amorphous SiO2 surface model (OH coverage = 4.1 nm⁻²), band of the Si-O stretch of OH bonded to Si (mixed with the bend of OH bonded to Si; motion of the slab's own bonds; the higher in wavenumber of 2 such; one mode per cell) at the reacting site after the step O-H* + SiH3(NiPr2) → O-SiH3* + HNiPr2, 1.5 nm² supercell / PBEsol (remark: not checked against measurements; one small patch, and a learned potential made the glass; the product may have lower forms; rough, from few k-points) / in-plane infrared intensity Ix + Iy per cell: 49 km/mol
otherwise H-passivated (110) surface of Si, band of the Si-H stretch of SiH bonded to three Si (one mode per cell) at the reacting site before the step SbH3(g) → SbH2* + H* (at two bonded surface atoms (bare Si and bare Si)), 1.3 nm² supercell / rev-vdW-DF2 (remark: not checked against measurements) / IR intensity per cell from the dynamic dipole normal to the surface: 8.2 km/mol
amorphous Si3N4 surface carrying 4.3 × 10¹⁴ NH2/cm² and 4.3 × 10¹⁴ NH/cm², band of the wag of NH2 bonded to Si (one mode per cell), 1.2 nm² supercell / r2SCAN+rVV10 (remark: not checked against measurements; one small patch, and a learned potential made the glass; less sure, as it couples to atoms that were held) / IR intensity per cell from the dynamic dipole normal to the surface: 17 km/mol
hydroxylated monoclinic HfO2(001) slab carrying 7.6 bridging OH groups per square nanometer, band of the O-H stretch of OH bonded to two Hf (4 modes per cell) at the reacting site before the step O-H* + HfCl4 → O-HfCl3* + HCl, 1.1 nm² supercell / r2SCAN+rVV10 (remark: not checked against measurements) / IR intensity per cell from the dynamic dipole normal to the surface: 44 km/mol